[DFT (PBE)] rhombohedral MoCrB4 in R-3m, point defect P_B (site 4 of 4), 4.17% P: electronic density of states near the Fermi level (within about 0.4 eV) = 0.376 states/eV per atom
[WC] TaP in P-6m2, under -1.2% of biaxial strain in the (0001) plane: electronic density of states near the Fermi level (within about 0.4 eV) = 0.176 states/eV per atom